Formula  Case  Functional  Result
fourth transition state in the aqueous cleavage of the Si-N bond of SiF2-NH in the ring SiF2NH(SiH2NH)3 (a cluster model of silicon nitride) by OH⁻  3 further explicit waters, etchant at 1 mol/L, associative path; at this point: Si-N breaks and H transfer  B3LYP-D4/C-PCM  length of the Si–N bond to the leaving group 2.397 Å; modulus of the imaginary frequency ωi 195 cm^-1
protonolysis reaction SiH3N(CH3)2(g) + CH3CH2OH(g) → SiH3OCH2CH3(g) + HN(CH3)2(g)  -  ωB97X-D3(BJ)  length of the reacting Si–N bond in the first reactant 1.72 Å; MBO(Si–N) for the reacting bond in the first reactant 1.11; Hirshfeld stockholder charge of the first reactant's silicon atom 0.34 e; H–O bond length (reacting bond, second reactant) 0.96 Å; Mayer's bond order for the reacting hydrogen-oxygen bond in the second-listed reactant 0.98
reactant complex of the gas-phase reaction Si(CH3)2(N(CH3)2)2 + Si(NH2)(OSiH3)3 → Si(CH3)2(NH2)(N(CH3)2) + Si(OSiH3)3(N(CH3)2)  singlet; second reactant: a molecular model of an amino group on oxide; surface modeled: silicon oxynitride  ωB97X-D3(BJ)  Si-N distance, longer of the reaction's new bonds 4.10 Å; bond order from Mayer analysis of the longer Si–N bond formed on going from reactants to products 0.00
aqueous first transition state for Si-N bond cleavage of Si(NH2)(OH)2-N(SiH3)2, a Si3N4 cluster, by HF plus HCl  3 further explicit waters, etchant at 1 mol/L, its parts already together, associative path; at this point: Si-F forms  B3LYP-D4/C-PCM  length of the Si–N bond to the leaving group 1.705 Å; modulus of the imaginary frequency ωi 142 cm^-1; Si···F distance for the bond being formed 2.452 Å; bond angle between the attacking and departing groups 83 degrees
second intermediate in the aqueous cleavage of the Si-N bond of Si(OH)3-NHSi(CH3)3 (a cluster model of SiCN) by water (helped by H3PO4)  3 further explicit waters, etchant at 1 mol/L, associative path; at this point: adduct  B3LYP-D4/C-PCM  length of the Si–N bond to the leaving group 1.981 Å
TS3 for Si–N cleavage in Si(NHSiH3)(NH2)2-NHSiH3 (Si3N4 cluster model) by H2PO4⁻ in water  3 further explicit waters, etchant at 1 mol/L, associative path; at this point: Si-N breaks  B3LYP-D4/C-PCM  length of the Si–N bond to the leaving group 2.637 Å; modulus of the imaginary frequency ωi 107 cm^-1
the second transition state in the aqueous cleavage of the Si-N bond of Si(OH)3-NHSi(NH2)3 (a cluster model of silicon nitride) by water (helped by H3PO4)  3 further explicit waters, etchant at 1 mol/L, associative path; at this point: H transfer  B3LYP-D4/C-PCM  length of the Si–N bond to the leaving group 1.749 Å; modulus of the imaginary frequency ωi 369 cm^-1
protonolysis reaction SiH3N(CH3)2(g) + CH3CH(CH3)OH(g) → SiH3OCH(CH3)2(g) + HN(CH3)2(g)  -  ωB97X-D3(BJ)  length of the reacting Si–N bond in the first reactant 1.72 Å; MBO(Si–N) for the reacting bond in the first reactant 1.11; Hirshfeld stockholder charge of the first reactant's silicon atom 0.34 e; H–O bond length (reacting bond, second reactant) 0.96 Å; Mayer's bond order for the reacting hydrogen-oxygen bond in the second-listed reactant 0.98